Simulation summary

- tetragonal calcium tungstate in I4_1/a: DFT (r2SCAN) (remark: doubtful: two programs disagree under PBEsol) average distance between W and its 4 nearest neighbours 1.799 Å